Computed values

initially bare m-WO₃(001) at an oxygen replacement density of 2.8 nm⁻², with 2 F taking the place of each O, lateral cell area of 1.08 nm² by r2SCAN+rVV10 => highest occupied level of the slab's upper half (relative to vacuum) -9.19 eV, lowest unoccupied level of the slab's upper half (relative to vacuum) -7.13 eV
bare hexagonal La₂O₃(0001) after exchange of 0.8 O/nm², each for 2 Cl, lateral cell area of 1.20 nm² by HSE06//r2SCAN+rVV10 => highest occupied level of the slab's upper half (relative to vacuum) -6.94 eV, lowest unoccupied level of the slab's upper half (relative to vacuum) -1.72 eV